As₄PSn₅ [#139] by hybrid DFT (HSE06) → calculated electronic band gap 0.00 eV
MoW₃ [#129], (100) slab, 7.9 Å film by hybrid DFT (HSE06) (remark: doubtful: the cells may differ in a second way, such as a distortion that only some of them made, so their differences needn't come from the stated change) → DOS within ~0.2 eV of EF 0.648 states/eV per atom
F₆NaRh [#225], (001) slab, 12.5 Å film by hybrid DFT (HSE06) (remark: doubtful) → CBM depth below vacuum 8.10 eV
La₂Sb [#139], (100) slab, 9.1 Å film by PET-MAD-S 1.6 (machine-learned potential) → surface formation energy 0.83 J/m²
Ba₂HN [#164], substitutional carbon on the nitrogen site, 1 in 9 by DFT (PBEsol) (remark: doubtful: two programs disagree under PBEsol) → maximum site-projected spin moment 0.366 Bohr magnetons
triclinic CaGe₂O₅, substitutional rhenium on the germanium site (site 1 of 3), 1 in 8 by DFT (r2SCAN) → calculated gap between the highest occupied and lowest unoccupied levels 1.178 eV
La4O [Pm-3m] by DFT (r2SCAN) → DOS within ~0.4 eV of EF 1.089 states/eV per atom
F₃MoNa₃O₃ [#146], neutral sodium monovacancy (site 3 of 3), 30-atom cell, from the pure elements by DFT (PBEsol) → E_form 5.44 eV
K₂O₂Pb [#2], substitutional nitrogen on the oxygen site (site 1 of 4), 1 in 16 by DD-r2SCANH → calculated widest band gap in the vicinity of the Fermi level 3.612 eV, calculated gap between the highest occupied and lowest unoccupied levels 3.612 eV, total spin magnetic moment of the cell 1 Bohr magnetons, maximum site-projected spin moment 0.814 Bohr magnetons
Br₆HfV [#162], substitutional sulfur on the bromine site, 1 in 18 by r2SCAN0 (remark: doubtful: the run may have ended in a false, metastable or unconverged electronic or spin state) → calculated widest band gap in the vicinity of the Fermi level 2.426 eV, calculated gap between the highest occupied and lowest unoccupied levels 2.426 eV, total spin magnetic moment of the cell 6 Bohr magnetons, maximum site-projected spin moment 2.622 Bohr magnetons
CdZnGeO4 [Cmcm] by r2SCAN0 → calculated widest band gap in the vicinity of the Fermi level 4.335 eV, calculated gap between the highest occupied and lowest unoccupied levels 4.335 eV
CF₂N₂Sr₂ [#164] by DFT (PBEsol) → lowest q = 0 optical phonon frequency ν_opt (minus sign if imaginary) 70.45 1/cm
LiLa2FeO6 [R-3], In substituting for Fe, 1 in 4 by DFT (r2SCAN) (remark: not the ground state) → calculated gap between the highest occupied and lowest unoccupied levels 0.143 eV
Sr4CuNi3Ge2Si2 [Fmm2] by DFT-LDA (remark: doubtful: it includes the strain energy of another functional's geometry) → ΔEf -0.48 eV/atom
AlNi₆Tl₃Y₂ [#12] by DFT-LDA → DOS within ~0.4 eV of EF 0.871 states/eV per atom
Ti2Ni3Cu3 [R32], (10-10) surface, 7.8 Å film by SOGGA (remark: doubtful: it includes the strain energy of another functional's geometry) → surface formation energy 2.40 J/m²
B₄TaV [#191], (11-20) slab, 4.6 Å film by optB88-vdW → calculated electronic band gap 0.00 eV
Ba4In2Te3Se5 [P1] by TASK → DOS within ~0.4 eV of EF 0.066 states/eV per atom
CsRb2Ag3BiSb [R3m] by PBEsol+D3 → ΔEf -0.27 eV/atom
C₃Cu₂K₂Si [#107] by PBEsol0 → calculated electronic band gap 2.52 eV
Mg₂SSe₅Zn₄ [#156], substitutional aluminum on the zinc site (site 4 of 4), 25% Al by DFT-LDA (remark: doubtful) → total spin magnetic moment of the cell 0.105 Bohr magnetons, maximum site-projected spin moment 0.024 Bohr magnetons
C₂Ge₅Si₃ [#44], (010) slab, 5.4 Å film by hybrid DFT (HSE06) → work function φ 4.70 eV
Ag₄Au₅Pt [#123] by PET-OMat-S (machine-learned potential) → GH 24.76 GPa, isotropic Young's modulus in the Voigt–Reuss–Hill (VRH) scheme 69.51 GPa, elastic tensor component C11 160.4 GPa, elastic tensor component C12 87.45 GPa, elastic tensor component C13 112.3 GPa, elastic tensor component C33 141.5 GPa
CdNi₆O₁₄Zn [#146] by PET-OMAD-S (machine-learned potential) → GH 35.60 GPa, isotropic Young's modulus in the Voigt–Reuss–Hill (VRH) scheme 95.52 GPa, ω_max(Γ) of the simulation cell 704.6 1/cm, Ni₃ZnO₇–Ni₃CdO₇ mixing energy (R-3 endmembers as reference) 11.56 meV per atom, isotropic Poisson ratio (VRH) 0.342